With GGA-PBEsol, we obtain for tetragonal Be$_2$SrPAs (I4mm) an elastic stiffness constant C$_{33}$ of 122.6 GPa, an elastic stiffness constant C$_{44}$ of 25.13 GPa, a Poisson's ratio (Voigt–Reuss–Hill average) of 0.274, a longitudinal sound velocity v$_l$ (polycrystalline) of 5.434 km s⁻¹, a polycrystalline shear wave velocity of 3.032 km s⁻¹ and a Debye temperature Θ$_D$ from the average sound velocity of 389.3 K.